| formula | case | functional | remark | result |
|---|---|---|---|---|
| bcc W | cadmium at a substitutional site (Cd_{W}) | DFT-PBEsol | this method missed its lab check | diagonal component of the isotropic elastic dipole tensor, P11 = P22 = P33 (positive for lattice expansion) 5.0 eV |
| gaseous Nb(OEt)4⁻ | singlet, anion of: tetraethoxoniobium | ωB97X-D3(BJ) | - | Nb Hirshfeld charge 0.48 e; least positive Hirshfeld charge on one ethoxo ligand -0.37 e; most positive Hirshfeld charge on one ethoxo ligand -0.36 e |